Computed values

Crystal, Symmetry, Case, Theory, Remark, Result, expt.
Mn3AlC, Pm-3m, -, SevenNet-l3i5 (machine-learned potential), without LO-TO splitting, highest-frequency Γ mode without LO–TO splitting 763 cm^-1, -
MnZnSe2, C2/m, -, GGA-PBEsol, -, lattice parameter a 6.560 angstrom; cell parameter along the b axis 3.763 angstrom; c-axis lattice parameter 6.038 angstrom; ρ 6.202 g/cc; mean distance to the closest neighbouring atom 2.648 angstrom; lattice angle β of the conventional cell 90.11 degrees, "Zn0.5Mn0.5Se (alloy, wurtzite, P63mc): density 4.7869 g/cm³ (X-ray density, X-ray diffraction)"
ordered Cd₀.₅Zn₀.₅Te, R3m, -, HSE06@PBE, -, calculated band gap Eg 1.34 eV, -
Al₂FeLa₃O₉, P4/mmm, [001] axis strained uniaxially by +1%, PET-OMat-S (machine-learned potential), -, atomic volume 11.3 Å3/atom, -
MoSSe, -, "2D slab, uniaxial strain of +3.6% parallel to the shortest primitive vector", GLLB-SC, -, calculated band gap Eg 1.80 eV, -
HfNI (hafnium nitride iodide), -, "2D slab, in-plane strain: -1%, biaxial", optB88-vdW, -, elastic strain energy 3.250 meV atom⁻¹; average in-plane stress (tensile positive) -2.568 N/m, -
rock-salt HfN, Fm-3m, "+1.5% biaxial strain in the (001) plane, other dimensions held", rSCAN, -, density of states within about 0.2 eV of the Fermi energy 0.293 states/eV per atom; ⟨vF⟩ 11.11 10⁵ m/s, -
AlB₃N₄, P3m1, "(112̄0) biaxial strain, ε = -1%", GFN1-xTB (tight binding), -, elastic strain energy 3.003 meV atom⁻¹; half-trace of the in-plane stress tensor (compression negative) -6.755 GPa, -
Ba2RuTaO6, Fm-3m, -, GGA-PBEsol, -, magnetic moment per atom 0.08 μ_B/atom, -
SnPbSSe, R3m, strained +2.25% in shear between [11̄00] and [0001], GGA-PBE, -, elastic strain energy 1.131 meV atom⁻¹; τ 0.674 GPa, -
In₂CO, P4/mmm, -, MACE-MPA-0 (machine-learned potential), without LO-TO splitting, highest-frequency Γ mode without LO–TO splitting 400 cm^-1, -
NbTaLa₂O₈, C2, "(100) biaxial strain, ε = -2.25%", GGA-PBEsol, -, atomic volume 13.2 Å3/atom, -
W3MoSe6Te2, Pm, -, rev-vdW-DF2, -, E_f -0.45 eV atom⁻¹, -
CSi₉, R3m, -, GFN1-xTB (tight binding), -, atomic volume 19.8 Å3/atom, -
ordered Hf₀.₂₅Ti₀.₇₅O₂, Immm, "under biaxial strain of +2.25% in the (001) plane, other dimensions fixed", GGA-PBEsol, -, mean distance to the closest neighbouring atom 1.984 angstrom; shortest bond length from O to its first coordination sphere 1.973 angstrom; distance from O to its farthest first-shell neighbor 2.090 angstrom, -
YV8Ni4, I4/mmm, -, GGA-PBE, -, E_f -0.07 eV atom⁻¹, -
Be2Zn2STe3, Cm, +2% biaxial strain in the (001) plane, GGA-PBEsol, -, atomic volume 23.2 Å3/atom, -
C (carbon), Fd3̄m, [001] axis strained uniaxially by +3%, r²SCAN, -, "elastic strain energy 16.59 meV atom⁻¹; σ (uniaxial, tension positive) 31.72 GPa", -
ordered Sc₀.₅Ga₀.₅N, R3̄m, "+1.5% strain along the [0001] axis, no transverse cell relaxation", MACE-MPA-0 (machine-learned potential), -, "elastic strain energy 2.695 meV atom⁻¹; σ (uniaxial, tension positive) 5.398 GPa", -
BaSnP2O8, C2/m, -3% uniaxial strain along [010], GGA-PBE, without LO-TO splitting, highest-frequency Γ mode without LO–TO splitting 1136 cm^-1, -
face-centered cubic gold, -, -, r²SCAN, -, density of states within about 0.2 eV of the Fermi energy 0.271 states/eV per atom; ⟨vF⟩ 14.19 10⁵ m/s; Hill shear modulus 18.56 GPa; Hill-averaged Young's modulus 53.54 GPa; elastic constant C11 169.8 GPa; elastic constant C12 147.8 GPa, "shear modulus 27.6 GPa, Young's modulus 80 GPa, C11 194 GPa (single crystal), C12 163.1 GPa (fcc, 298 K)"
ordered Sn₀.₅Ge₀.₅O₂, Pnc2, -, SCAN, doubtful: it includes the strain energy of another functional's geometry, E_f -1.84 eV atom⁻¹, -
Zn₂SO₄, P2/c, -, PBE+D3(BJ), -, atomic volume 14.2 Å3/atom, -
Mn6GaCuN2, Fm-3m, -, LDA, doubtful, density of states within about 0.2 eV of the Fermi energy 1.232 states/eV per atom, -
L12 Pd₃Au, -, -, PW91, -, atomic volume 16.0 Å3/atom, -
fcc iridium, -, -, r²SCAN, -, density of states within about 0.2 eV of the Fermi energy 0.881 states/eV per atom; ⟨vF⟩ 8.142 10⁵ m/s, -
SnPbZrTiO6, Imm2, -, GGA-PBEsol, -, atomic volume 13.4 Å3/atom, -
3C-silicon carbide, -, -, GW (G0W0 from PBE), -, calculated band gap Eg 2.17 eV, "band gap 2.2 eV (3C, bulk)"
NiB, P63/mmc, +3% biaxial strain in the (0001) plane, PET-OMat-S (machine-learned potential), -, lowest zone-center optical phonon frequency (negative if imaginary) 185.3 cm^-1, -
ScIn₃O₆, R3, at the lattice parameters of In₃GaO₆, GGA-PBE, -, mean distance to the closest neighbouring atom 2.090 angstrom; avg. NN distance at the Sc site (6 neighbors) 2.119 angstrom, -
Cd₇S₅Se₂, R3m, "+2% strain along the [11̄00] axis, no transverse cell relaxation", GGA-PBEsol, -, "hole eff. mass (directional harmonic avg.) 0.270 m0; elastic strain energy 2.272 meV atom⁻¹; σ (uniaxial, tension positive) 1.696 GPa", -
PtHfS₄, C2/m, -, r²SCAN, -, conduction-band effective mass 0.40 m0, -